DFT results

formula; space group; system; functional; remark; result
amorphous In-Ga-Zn oxide (In:Ga:Zn = 1:4:1); -; Ga atom (bonded to 4 O at 1.79 to 1.86 Å), defect-free, quenched sample 2; LAK on r²SCAN geometries; "such values missed their lab check; a learned potential made the glass; the sign means little, as η is near 1"; ⁷¹Ga C_Q -17.6 MHz
gaseous ZnCl(NC4H8); -; name: chloro(pyrrolidino)zinc; binary-encounter-Bethe (BEB) theory on Hartree-Fock orbitals with an ωB97M-V threshold; not checked against measurements; "electron-impact total ionization cross section (TICS) at 10 eV 0.363 Å²; electron-impact total ionization cross section (TICS) at 12 eV 0.708 Å²; electron-impact total ionization cross section (TICS) at 15 eV 2.49 Å²; electron-impact total ionization cross section (TICS) at 20 eV 6.21 Å²; electron-impact total ionization cross section (TICS) at 30 eV 11.7 Å²; electron-impact total ionization cross section (TICS) at 50 eV 16.4 Å²"
clean Mo(110); -; "band of the symmetric Mo-N stretch of NH2 bonded to two Mo (mixed with the skeletal bend at Mo bonded to 10 Mo and N; one mode per cell) at the reacting site after the step NH3 → NH2* + H* (NH3 dissociates at a bond to H), 1.1 nm² cell"; r²SCAN+rVV10; the product may have lower forms; "average interatomic distance in the bonds that stretch 2.170 Å; interatomic force constant along the bond axis, from the Cartesian Hessian 7.6 eV/Å²; portion of the band attributable to the stated motion 67 %"
bare Al(111); -; "surface Al atom (bonded to 6 Al, and to Cl and Ti of the adsorbate; 0.3 Å above the adsorbate-free surface's top heavy atom; one of 2 alike) beside intact adsorbed TiCl4, coverage 0.91 per nm²"; r²SCAN ΔSCF on r²SCAN+rVV10 geometries; its lab check passed, but had no case like this; "Al 2p3/2 binding energy (referenced to the Fermi level, calibrated to one measured line) 73.13 eV; Al 2p3/2 relative binding energy (substrate line set to zero) 0.48 eV; initial-state part of BE(Al 2p3/2) − BE(substrate Al 2p3/2) 0.44 eV; final-state relaxation term in BE(Al 2p3/2) − BE(substrate Al 2p3/2) 0.04 eV"
uncovered amorphous HfO2 surface; -; top Hf atom (originally bonded to 5 O) carrying 4 OCH3 (the surface has 4 H on its O atoms), 1.19 nm² cell; r²SCAN+rVV10; "a state may be metastable; one patch of a glass that a learned potential made"; "net Bader charge on the Hf atom 2.74 e; combined Bader charge of the ligands -2.69 e; Δz of the Hf atom (positive outward) 0.72 Å; shortest hafnium–surface bond length 2.17 Å; Nb(Hf–surface), remaining 3"
diamond cubic Si; Fd-3m; C on Si's site next to interstitial H, charge 0, spin 1/2, about C3v symmetry, nucleus: Si with 4 Si at 2.35 to 2.36 Å, 5.68 Å from the atom with the most spin, mean of 3 alike; PBEsol on HSE06 geometries; the isotropic part lacks core polarization; "isotropic hyperfine interaction with the ²⁹Si nucleus -25.3 MHz; ²⁹Si anisotropic hyperfine parameter b (with A∥ = a + 2b) -2.16 MHz"
dissociative (e,2e) reaction of gas-phase WOS2 leading to neutral WS2 and the O⁺ ion; -; -; r²SCAN-D4//ωB97X-D3(BJ); "not checked against measurements; a ground state's spin is unsure"; minimum energy thermochemically required for the reaction at 0 K 20.33 eV
Al-site Cu at the commensurate RuAl(110)/TiN(111) heterointerface, Ti-terminated on the TiN side; -; one solute atom per 1.64 nm², matched at 13:21 surface cells, rotated by 11.3°, TiN strained by 1.7% and -1.2%; r²SCAN; "this method missed its lab check; an idealized interface, with no sites tried inside the TiN; the conductor would break within itself first"; "change in ideal work of separation per segregant atom, Rice-Wang thermodynamic model, segregant on the RuAl fracture surface (negative if embrittling) 0.17 eV; areal change in work of separation caused by the solute (negative if embrittling), solute on the RuAl fracture surface 0.02 J/m²"
bare RuAl(110); -; "C atom (bonded to 3 H and In, and to Ru of the surface; one of 2 alike) of intact adsorbed InMe3, coverage 1.00 per nm²"; r²SCAN ΔSCF on r²SCAN+rVV10 geometries; "its lab check passed, but had no case like this; at best metastable, as a reacted form is lower"; C 1s binding energy (referenced to the Fermi level, calibrated to one measured line) 283.30 eV
reaction Rh(CH2CHCH2)(CO)2(g) + 6 HCOOH(g) → Rh(s) + 11 CO(g) + 11/2 H2(g) + 3 H2O(g); -; -; RPBE//rev-vdW-DF2; this method missed its lab check, putting depositions too far uphill; "E_elec(products) − E_elec(reactants) 9.37 eV; ΔG_rxn (200 °C, each gas at 1 bar) -0.57 eV; ΔG_rxn (300 °C, each gas at 1 bar) -2.29 eV; ΔG_rxn (400 °C, each gas at 1 bar) -4.01 eV"
scandium-doped wurtzite AlN (33.3% of cation sites); -; (0001) film at -1% biaxial strain, one quasi-random Al32Sc16N48 cell, lowest unconstrained path found for polarization reversal in 48 formula units; r²SCAN; not checked against measurements; polarization switching barrier 63.1 meV per formula unit
the gas-phase dissociative electron attachment e⁻ + BHCl2 → BHCl + Cl⁻; -; -; ωB97M-V//ωB97X-D3(BJ); not checked against measurements; minimum energy thermochemically required for the reaction at 0 K 1.71 eV
reaction ring-C6* → chain-C6* on Si-terminated MnP-type RhSi(011) (axes b < a < c); -; chain-C6: a chain of bare carbon atoms, ring-C6: a ring of bare carbon atoms; harmonic transition-state theory on optB88-vdW//rev-vdW-DF2; the same calculation in rev-vdW-DF2 missed its lab check on barriers; "log₁₀ of the forward rate constant kf (s⁻¹) at 200 °C 6.9; log₁₀ of the forward rate constant kf (s⁻¹) at 300 °C 8.1; log₁₀ of the forward rate constant kf (s⁻¹) at 400 °C 8.9; log10 kr (s⁻¹) for the reverse reaction at 300 °C -0.1"
amorphous gallium-zinc oxide (2:1 Ga:Zn); -; "O atom (bonded to 4 Ga; to 2 Ga without the defect; 3.82 Å from the defect) at interstitial H (charge -1; as H on metal; nearest metals Ga at 1.6 Å, Ga at 1.9 Å, Ga at 2.6 Å, Zn at 2.7 Å and Zn at 3.2 Å)"; r²SCAN; "not checked against measurements; a learned potential made the glass; usually not the lowest form at this charge; without the cell's charged background, about 0.2 eV higher per unit of positive charge; with the core hole its sign may differ"; "O 1s binding energy shift without final-state effects, relative to the O average in the defect-free film -0.12 eV; change in the atom's initial-state O 1s binding energy on introducing the defect -0.28 eV"
OH-terminated amorphous InGaZnO4 (restructured, HF uptake of 0.9 molecules nm⁻²); -; 1.16 nm² cell; RPBE//r²SCAN+rVV10; one patch of a glass that a learned potential made; vacuum level offset between the modified and unmodified surfaces (modified minus unmodified), referenced to the bulk-like region of the slab 0.12 eV
slab model of the monoclinic Hf0.5Zr0.5O2 (-111) surface (P21/c, free-standing, 2 cation layers); -; Hf and Zr in alternate planes, with 4 H2O taken up on each face per 44 Å² cell; r²SCAN+rVV10; not checked against measurements; ΔE vs. bulk m-phase (P21/c) and free H2O at 0 K -274.1 meV per cation